First-principles data

With BLYP+D3, we obtain for Zn substituting for Si (site 1 of 2) in alpha-Si3N4 (P31c) (1 in 12) (remark: doubtful: it includes the strain energy of another functional's geometry) a ΔE$_{sub}$ of 5.69 eV.
With rMS-RPBEl, we obtain for Ge substituting for Ti in cubic TiS2 (Fd-3m) (1 in 16) (remark: doubtful: it includes the strain energy of another functional's geometry) a ΔE$_{sub}$ of 3.83 eV.
With r²SCAN+rVV10, we obtain for As substituting for Si in Sc3Si2 (P4/mbm) (1 in 12) a ΔE$_{sub}$ of -1.12 eV.
Calculations on Cd$_\text{Ag}$ in tetragonal Sr$_{2}$AgGa$_{3}$Al$_{4}$ (P$\bar{4}$m2) (1/4 substitution) with PET-OMAD-S (machine-learned potential) yield a ΔE$_{sub}$ of 0.16 eV.
With PBEsol, we obtain for Sn$_\text{Sb}$ in tetragonal ordered AlAs$_{0.75}$Sb$_{0.25}$ (I$\bar{4}$2m) (1/4 substitution) a ΔE$_{sub}$ of 1.29 eV.
Calculations on Ga substituting for Al (12-fold site) in Co5Al6 (C2/m) (1 in 18) with PBEsol yield a ΔE$_{sub}$ of 0.32 eV.
With HSE06, we obtain for N$_\text{P}$ in B8 AlP (1/24 substitution) (remark: doubtful: it includes the strain energy of another functional's geometry) a ΔE$_{sub}$ of 0.06 eV.
With r²SCAN, we obtain for Pd$_\text{Ca}$ in ilmenite-type CaSnO$_{3}$ (1/6 substitution) a ΔE$_{sub}$ of 6.88 eV.
With r²SCAN+rVV10+SOC, we obtain for P$_\text{Se}$ (6-fold site) in monoclinic Y$_{4}$Se$_{3}$O$_{2}$ (C2/m) (1/9 substitution) (remark: doubtful: it includes the strain energy of another functional's geometry) a ΔE$_{sub}$ of -0.16 eV.
With r²SCAN+rVV10, we obtain for Fe$_\text{Ni}$ in tetragonal Pd$_{6}$NiCu (P4/mmm) (1/4 substitution) (remark: doubtful: it includes the strain energy of another functional's geometry) a ΔE$_{sub}$ of -0.83 eV.
With PBEsol, we obtain for Br$_\text{S}$ in tetragonal UOS (P4/nmm) (1/8 substitution) a ΔE$_{sub}$ of 0.70 eV.
Calculations on C substituting for O in Mg2GeO4 (Fd-3m) (1 in 32) with r²SCAN yield a ΔE$_{sub}$ of 7.91 eV.
Calculations on Ag$_\text{Ni}$ (next to 6 Co, 4 Cr and 2 Ni) in orthorhombic Cr$_{2}$Co$_{3}$Ni$_{3}$ (Pmmm) (1/12 substitution) with PBEsol (remark: doubtful) yield a ΔE$_{sub}$ of 1.82 eV.
Calculations on a vanadium dopant on a Sb site (6-fold site) in rhombohedral Sb$_{4}$Te$_{3}$ (R$\bar{3}$m) (1/16 substitution) with r²SCAN yield a ΔE$_{sub}$ of -1.09 eV.
With PET-MAD-S 1.6 (machine-learned potential), we obtain for Bi$_\text{Zn}$ (site 3 of 3) in α-Zn$_{3}$P$_{2}$ (P4$_{2}$/nmc) (1/24 substitution) a ΔE$_{sub}$ of 2.23 eV.
Calculations on Mo$_\text{Sb}$ in triclinic Y$_{6}$Sb$_{2}$As$_{3}$Te (P$\bar{1}$) (1/6 substitution) with r²SCAN (remark: doubtful) yield a ΔE$_{sub}$ of 6.35 eV.